Computed values

According to HSE06, Coᵢ migration in zinc-blende BN (+1 charge state, unpaired electrons: 2) (remark: this method missed its lab check) has a migration barrier (in all three dimensions) of 1.49 eV.